DFT results

nitrogen substituting for oxygen in amorphous gallium zinc oxide with Ga:Zn = 2:1, at an O site originally bonded to Ga at 1.85 Å, Ga at 2.03 Å, Zn at 2.12 Å, Zn at 2.15 Å by HISS (remark: a learned potential made the glass; not checked against measurements, and a related check on crystals missed; one site in one model; includes a lasting rearrangement of the glass) => transition level below conduction band (+1/-1) 1.68 eV, transition level above valence band (+1/-1) 2.12 eV
Ru(0001) surface with a 1/4 ML p(2×2) oxygen adlayer in hcp hollow sites, C atom (in CH3Ga; bonded to 3 H and Ga) of reacted GaMe3 (split into CH3Ga (on Ru) and 2 × CH3 (on Ru)), coverage 0.99 per nm² by r2SCAN+rVV10 (remark: other products may be lower) => bond length C-H 1.09 Å, bond length C-Ga 1.94 Å, height above the adsorbate-free surface's top heavy atom 2.8 Å